First-principles data

formula & case & functional & remark & isotropic ¹⁷⁷Hf hyperfine coupling a [MHz] & axial ¹⁷⁷Hf hyperfine coupling b (A∥ = a + 2b) [MHz] \\
\hline
monoclinic hafnium oxide & nitrogen–indium complex (N_O–In_Hf), charge +1, spin 1/2, on the O site with 3 Hf at a mean 2.08 Å, about C1 symmetry, nucleus: Hf with 7 O at 2.03 to 2.24 Å, 3.08 Å from the atom with the most spin & r²SCAN on HSE06 geometries & the isotropic part lacks core polarization & 26.2 & 2.55 \\